{"compound": "Cu₅La", "space_group": "P6/mmm", "system": "on the lattice of LaCo5", "method": "r2SCAN", "average nearest-neighbor distance [Å]": 2.516, "mean radius of the first coordination shell around the copper site [Å]": 2.473}
{"compound": "Co₄LaP₄Y", "space_group": "C2/m", "system": "+2% biaxial strain in the (001) plane, other dimensions held", "method": "PBE", "average nearest-neighbor distance [Å]": 2.409, "min. Co–1NN distance [Å]": 2.220, "longest Co–X distance (X = first-shell neighbor) [Å]": 2.296}
{"compound": "CHf₄N₂", "space_group": "I-4m2", "system": "-2.25% uniaxial strain along [110], other dimensions held", "method": "PBE", "average nearest-neighbor distance [Å]": 2.233, "min. C–1NN distance [Å]": 2.261, "longest C–X distance (X = first-shell neighbor) [Å]": 2.297}
{"compound": "GaInO₃", "space_group": "R-3c", "system": "on the lattice of InAlO3", "method": "PBE", "average nearest-neighbor distance [Å]": 1.965, "average of the 6 shortest interatomic distances from the Ga site [Å]": 1.946}
{"compound": "Ge₂Ru", "space_group": "Fm-3m", "system": "on the lattice of RuCu2", "method": "PBEsol", "average nearest-neighbor distance [Å]": 2.447, "average of the 4 shortest interatomic distances from the Ge site [Å]": 2.447}
{"compound": "AuInNi", "space_group": "P6₃/mmc", "system": "on the lattice of NiCoIn", "method": "PBE", "average nearest-neighbor distance [Å]": 2.534, "average of the 11 shortest interatomic distances from the Au site [Å]": 2.693}
{"compound": "FeNiSSe", "space_group": "Pmm2", "system": "+2% biaxial strain in the (001) plane, other dimensions held", "method": "rev-vdW-DF2", "average nearest-neighbor distance [Å]": 2.252, "min. Fe–1NN distance [Å]": 2.216, "longest Fe–X distance (X = first-shell neighbor) [Å]": 2.655}
{"compound": "Ba₂HfO₆Pb", "space_group": "P4/mmm", "system": "+4.5% uniaxial strain along [100], other dimensions held", "method": "PBE", "average nearest-neighbor distance [Å]": 2.307, "min. Hf–1NN distance [Å]": 2.064, "longest Hf–X distance (X = first-shell neighbor) [Å]": 2.232}
{"compound": "CuI₆Zn₂", "system": "2D sheet, on the lattice of CuNi2I6", "method": "PBE", "average nearest-neighbor distance [Å]": 2.703, "out-of-plane distance between the outermost atoms [Å]": 3.888, "average of the 6 shortest interatomic distances from the Zn site [Å]": 2.859}
{"compound": "CoTe₂", "system": "2D sheet, -1% biaxial strain in its plane", "method": "PBE", "average nearest-neighbor distance [Å]": 2.543, "out-of-plane distance between the outermost atoms [Å]": 2.950, "min. Te–1NN distance [Å]": 2.543, "longest Te–X distance (X = first-shell neighbor) [Å]": 2.543}
{"compound": "S₄VW", "system": "2D sheet, +2.4% biaxial strain in its plane", "method": "PBEsol", "average nearest-neighbor distance [Å]": 2.368, "out-of-plane distance between the outermost atoms [Å]": 2.991, "min. W–1NN distance [Å]": 2.392, "longest W–X distance (X = first-shell neighbor) [Å]": 2.405}
{"compound": "IPbSbSr", "space_group": "Pmm2", "system": "on the lattice of SrPbAsI", "method": "PBE+D3(BJ)", "average nearest-neighbor distance [Å]": 3.001, "average of the 4 shortest interatomic distances from the Sb site [Å]": 2.993}
{"compound": "ordered CoGe₀.₂₅Si₀.₇₅", "space_group": "R3", "system": "+1.2% shear strain between [0001] and [11-20]", "method": "PBEsol", "average nearest-neighbor distance [Å]": 2.309, "min. Co–1NN distance [Å]": 2.295, "longest Co–X distance (X = first-shell neighbor) [Å]": 2.777}
{"compound": "Mg₂O₁₀Sn₃Ti", "space_group": "Cm", "system": "+2.25% biaxial strain in the (001) plane, other dimensions held", "method": "LDA", "average nearest-neighbor distance [Å]": 1.995, "min. O–1NN distance [Å]": 1.850, "longest O–X distance (X = first-shell neighbor) [Å]": 2.247}
{"compound": "ordered MgPb₂S₂.₅Se₀.₅", "space_group": "P3m1", "system": "on the lattice of Mg2Hg4S5Se", "method": "PBE", "average nearest-neighbor distance [Å]": 2.516, "average of the 4 shortest interatomic distances from the Pb site [Å]": 2.680}
{"compound": "ordered Mg₀.₅Zn₀.₅O", "space_group": "P3m1", "system": "-4.5% biaxial strain in the (0001) plane, other dimensions held", "method": "PBEsol", "average nearest-neighbor distance [Å]": 1.911, "min. O–1NN distance [Å]": 1.899, "longest O–X distance (X = first-shell neighbor) [Å]": 1.927}